compound & symmetry & method & remark & result \\
\hline
CoMnO3 & R-3, rhombohedral & r2SCAN+U & - & bulk-to-shear modulus ratio 2.24; longitudinal sound velocity 7.46 km s⁻¹; S-wave velocity V_S 3.95 km s⁻¹; average acoustic velocity 4.41 km s⁻¹; Debye temperature θ_D 616 K; κ_min 1.9 W/m·K \\
BiCdS2Cl & Pnma, orthorhombic & HSE06 hybrid DFT & - & computed minimum vertical gap between the valence and conduction bands 2.78 eV; computed band gap with SOC 2.25 eV; computed smallest direct gap including spin–orbit coupling (SOC) 2.25 eV \\
Sc5Mn & C2/m, monoclinic & r2SCAN meta-GGA & - & bulk elastic modulus 57 GPa \\
Na3Ac2UTe6 & C2/m, monoclinic & r2SCAN+rVV10 & - & n(Te 5s) per atom summed over filled states 1.7; centroid of the occupied Te 5s PDOS (E_VBM = 0) -10.92 eV; n(Te 5p) per atom summed over filled states 4.7; centroid of the occupied Te 5p PDOS (E_VBM = 0) -2.54 eV \\
ordered Sr0.25Ca0.75Ag & P4/mmm, tetragonal & r2SCAN meta-GGA & - & absorption cross section per particle volume (C_abs/V) for a small sphere immersed in water, 400 to 700 nm 42 μm²/μm³; absorption cross section per particle volume (C_abs/V) for a small sphere immersed in water, 700 to 1350 nm 9.8 μm²/μm³ \\
Ba2NiCoN2 & Pmmm, orthorhombic & r2SCAN meta-GGA & - & formation energy -0.48 eV/atom \\
Sc2Rh2Au & P4/mbm, tetragonal & r2SCAN meta-GGA & - & average net Bader charge per Sc atom 1.61 e; average net Bader charge per Rh atom -1.19 e; average net Bader charge per Au atom -0.84 e \\
Y2BiSbO8 & Cmmm, orthorhombic & r2SCAN meta-GGA & - & average net Bader charge per Y atom 2.28 e; average net Bader charge per Bi atom 2.61 e; average net Bader charge per Sb atom 3.05 e; average net Bader charge per O atom -1.28 e \\
Mn2OF3 & C2/m, monoclinic & r2SCAN+U & - & n(Mn 3d) per atom summed over filled states 5.0; normalized first moment of the occupied Mn 3d projected density of states about E_F -3.43 eV; n(O 2p) per atom summed over filled states 5.1; normalized first moment of the occupied O 2p projected density of states about E_F -3.57 eV; n(F 2p) per atom summed over filled states 5.7; normalized first moment of the occupied F 2p projected density of states about E_F -5.55 eV \\
CrSnF4 & C2/c, monoclinic & r2SCAN+U & - & DOS effective mass m_d* of the conduction band 0.73 m_e; effective density of states in the conduction band at 300 K 1.5e+19 cm⁻³; energy of the next same-spin conduction band above the lowest conduction band 0.10 eV; hole effective mass m_h* 15 m_e; hole DOS mass m_dh 11 m_e; effective valence band density of states (300 K) 8.6e+20 cm⁻³ \\
Ba3Mn2MoO9 & P-3m1, trigonal & r2SCAN+U & - & magnitude of C_Q(Mo) 0.131 MHz; highest Mo NQR frequency 0.039 MHz \\
LaNd3O6 & R-3, rhombohedral & r2SCAN meta-GGA & - & energy spacing of the two uppermost valence bands 0.03 eV \\
MgTaPd6 & P4/mmm, tetragonal & r2SCAN meta-GGA & - & DOS(E_F) (with SOC) 0.36 per eV per atom \\
Sr3Y2BiCu3FeO12 & Amm2 & r2SCAN+U & - & electron effective mass along the a axis 0.71 m_e; b-axis electron effective mass 0.71 m_e \\
Ti4AlAsN2 & P-6m2, hexagonal & r2SCAN meta-GGA & - & magnitude of C_Q(As) 62.4 MHz; highest As NQR frequency 31.2 MHz; V_zz at the N nucleus -0.08 ×10²¹ V/m²; nitrogen electric field gradient (EFG) asymmetry parameter 0.00; magnitude of C_Q(N) 0.042 MHz; highest N NQR frequency 0.031 MHz \\
Zr4PdAl & I422, tetragonal & r2SCAN meta-GGA & - & average Bader volume of Zr 19.7 Å³; average Bader volume of Pd 25.2 Å³; average Bader volume of Al 18.9 Å³ \\
SnSbSe4 & C2/m, monoclinic & r2SCAN+rVV10 & - & n(Se 4p) per atom summed over filled states 4.4; normalized first moment of the occupied Se 4p projected density of states about E_F -2.77 eV \\
V3Al & P4/mmm, tetragonal & r2SCAN meta-GGA & - & ε_2^inter(3 eV) 20; ε_2^inter(5 eV) 8.7 \\
AgIn5 & Cmmm, orthorhombic & r2SCAN meta-GGA & elastically unstable & single-crystal elastic constant C11 55.6 GPa; single-crystal elastic constant C12 44.0 GPa; single-crystal elastic constant C13 45.1 GPa; single-crystal elastic constant C22 54.3 GPa; single-crystal elastic constant C23 45.3 GPa; single-crystal elastic constant C33 54.4 GPa \\
LaPt4Zn & P-6m2, hexagonal & r2SCAN meta-GGA & - & average net Bader charge per La atom 1.76 e; average net Bader charge per Pt atom -0.55 e; average net Bader charge per Zn atom 0.45 e \\
HfNb3Co8 & P3m1 & r2SCAN meta-GGA & - & average net Bader charge per Hf atom 1.48 e; average net Bader charge per Nb atom 0.88 e; average net Bader charge per Co atom -0.52 e \\
C17H19NO2 & Cc, monoclinic & r2SCAN+rVV10 & - & V_zz at the N nucleus -9.80 ×10²¹ V/m²; nitrogen electric field gradient (EFG) asymmetry parameter 0.10; magnitude of C_Q(N) 4.85 MHz; highest N NQR frequency 3.75 MHz \\
Mn2(SO3)(OH)2 & Pnma, orthorhombic & r2SCAN+U & - & Néel temperature 42 K; magnetic transition temperature (MFA) 63 K; Curie-Weiss temperature θ_CW -55 K; spin-wave bandwidth 7.3 meV; spin-wave velocity along the fastest direction 2.1 km s⁻¹; slowest magnon speed 1.7 km s⁻¹ \\
CaNiCuGa2 & I-4m2, tetragonal & r2SCAN meta-GGA & - & ε_2^inter(0.5 eV) 58; ε_2^inter(0.75 eV) 41; ε_2^inter(1 eV) 20; ε_2^inter(1.25 eV) 15; ε_2^inter(1.5 eV) 11; ε_2^inter(2 eV) 12 \\
Ni2Fe3V(PO4)6 & R3 & r2SCAN+U & - & average volume per atom 11.8 Å3/atom \\
TaNb3Mo & P-1, triclinic & r2SCAN meta-GGA & - & plasma energy ħω_p 6.35 eV; Fermi velocity v_F (rms) 4.90 ×10⁵ m/s; ρ_0λ product 6.44 ×10⁻¹⁶ Ω m²; plasma frequency along the direction where it is lowest 5.56 eV; ħω_p (max) 7.44 eV; ρ × λ (best axis) 4.67 ×10⁻¹⁶ Ω m² \\
Mn3Rh4Sn & I4/mmm, tetragonal & r2SCAN meta-GGA & - & NN Mn–Rh separation 2.64 Å; NN Rh–Sn separation 2.69 Å \\
Zn5Ga4 & I4/mmm & r2SCAN meta-GGA & - & V_zz at the Ga nucleus -5.28 ×10²¹ V/m²; gallium electric field gradient (EFG) asymmetry parameter 0.13; magnitude of C_Q(Ga) 21.8 MHz; highest Ga NQR frequency 10.9 MHz \\
KGe2V3O9 & P63/mmc & r2SCAN+U & - & maximum local spin magnetic moment μ_spin within a sphere 1.49 μ_B; relative energy of the lowest-lying non-altermagnetic spin structure (lowest altermagnet taken as zero) -3.0 meV per magnetic atom \\
Na2TcF6 & P-3m1, trigonal & r2SCAN meta-GGA & - & electron effective mass in the ab plane 13 m_e \\
Hf2NiN & Cmcm & r2SCAN meta-GGA & - & ε_2^inter(3 eV) 12; ε_2^inter(5 eV) 9.1 \\
SmMnTeO6 & Cc, monoclinic & r2SCAN+U & - & effective mass of electrons 7.40 m_e \\